Calculated properties

## TiCaN₂ (space group No. 122)
HSEsol results
net moment: 0.0 μB/atom

## Ir₃La₂Ge₅ (space group No. 72)
r²SCAN results
net moment: 0.0 μB/atom

## SnCs (space group No. 82)
r²SCAN results
net moment: 0.0 μB/atom

## WO₂F₂ (space group No. 26)
HSE06+D3 results
net moment: 0.0 μB/atom